decomposition SiF3CH3* → SiF2CH3* + F* over Si-terminated PtSi(011), indexed with b < a < c | rev-vdW-DF2 (remark: not checked against measurements) | energy of reaction with all species adsorbed separately: -0.94 eV
AlN(0001), with NH2 on three in four of the top Al atoms and NH3 on the rest, reaction Mo(MeCp)(CO)2(NO) → Mo(MeCp)(CO)(NO)* + CO (Mo(MeCp)(CO)2(NO) = dicarbonyl(methylcyclopentadienyl)(nitrosyl)molybdenum), 1.00 nm² cell | HSE06-D3(BJ)//r2SCAN+rVV10 (remark: not checked against measurements; the polar slab has an unscreened field) | reaction energy from the separated reactants to the adsorbed products: 0.32 eV | reaction energy from the separated reactants to the separated products: 0.53 eV | desorption energy E_des of the gas-phase product: 0.21 eV
the reaction AlH(hfac)* → AlH* + hfac* on Ru(0001), hfac: hexafluoroacetylacetonate | rev-vdW-DF2 (remark: this method puts whole depositions too far uphill) | energy of reaction with all species adsorbed separately: 1.00 eV
methylated a-SiO2 (SiOCH model) with 2.8 Si-CH3 and 1.4 OH per nm², reaction Hthd → thd* + H* (by O-H scission, opening one of the surface's Si-O bonds; Hthd = 2,2,6,6-tetramethyl-3,5-heptanedione (enol)), cell footprint 1.45 nm² | optB88-vdW//r2SCAN+rVV10 (remark: not checked against measurements; one patch of a glass that a learned potential made; the slab may have a lower form) | reaction energy from the separated reactants to the adsorbed products: -0.19 eV
SiHBr_ads → SiH_ads + Br_ads on silicon-terminated Mo3Si(110) | r2SCAN+rVV10//rev-vdW-DF2 (remark: not checked against measurements) | energy of reaction with all species adsorbed separately: -0.07 eV
amorphous SiBCN containing 8 atomic percent hydrogen (modeled as Si28B24N54C8H10), reaction Si-N + HF → Si-F + H-N of one molecule with one Si-N bond, lowest among the bonds of this kind examined | r2SCAN+rVV10 (remark: this method missed its lab check on reaction energies; the glass is a bond-switching model; this glass's gap and easiest reactions may be those of defects) | ΔE_rxn (vs. free molecule + empty glass, negative = favourable): -3.05 eV
surface reaction H2O* + I* → HI* + OH* on the Si-terminated CoSi2(111) surface | optB88-vdW//rev-vdW-DF2 (remark: not checked against measurements) | energy of reaction with all species adsorbed separately: 0.60 eV
C–O bond cleavage in chemisorbed CO, leaving C and O adatoms on Mo(110) | rev-vdW-DF2 (remark: not checked against measurements) | energy of reaction with all species adsorbed separately: -1.73 eV
the reaction Zn(C2H5)2F* → Zn(C2H5)F* + C2H5* on W(110) | optB88-vdW//rev-vdW-DF2 (remark: this method puts whole depositions too far uphill; an adsorbate has partly split) | energy of reaction with all species adsorbed separately: -0.74 eV
the reaction SiClI3* → SiI3* + Cl* on Si-terminated TiSi(210) (axes b < c < a) | r2SCAN+rVV10//rev-vdW-DF2 (remark: not checked against measurements; an adsorbate has partly split) | energy of reaction with all species adsorbed separately: -0.57 eV
hydroxylated m-ZrO2(-111) with 4.5 bridging OH/nm², reaction [C4H10O3P]H* + Hf(NMe2)4 → [C4H10O3P]Hf(NMe2)3* + HNMe2 (Hf(NMe2)4 = tetrakis(dimethylamido)hafnium) at a full inhibitor layer of butylphosphonic acid (bound by BuPO3H2 + OH* → PC4H10O3* + H2O; 4.5 per nm²), cell footprint 1.33 nm² | r2SCAN+rVV10 (remark: not checked against measurements; a product has no bond to the surface, and might desorb; other bonds change too; the reference layer relaxed to a lower form; the separated products may be too high) | reaction energy from the separated reactants to the separated products: -0.84 eV
the reaction CHCO* → CHC* + O* on Ir(211) | rev-vdW-DF2 (remark: not checked against measurements) | energy of reaction with all species adsorbed separately: -0.58 eV